| Formula | Symmetry | Method | Elastic Debye temperature [K] |
|---|---|---|---|
| Cs2K2ZnBi2 | R-3m, #166 | SOGGA | 105.5 |
| Zr4CN3 | P2/m | PBEsol | 670.0 |
| CsLi2TeCl | I4mm, #107 | PBEsol | 149.3 |
| SnPbZn2SeTe3 | Pm, #6 | LDA | 178.1 |
| CuAl2AsSe2 | I-4m2 | LDA+U | 324.1 |
| IrPtSi2 | Pmn21, #31 | PBEsol | 392.4 |
| SrAu2In5 | C2/m, #12 | PBEsol | 181.2 |
| Cu3Ag | P-6m2, #187 | HISS | 279.8 |
| Ta3In | P4/mmm, #123 | HSE06 | 305.1 |
| Hf2AlC | R-3m, #166 | HSE06 | 414.5 |
| ZrAuGa2 | P4/mmm, #123 | PBEsol | 299.0 |
| ordered BaMgSi0.5Ge0.5 | Pmc21, #26 | r2SCAN | 243.3 |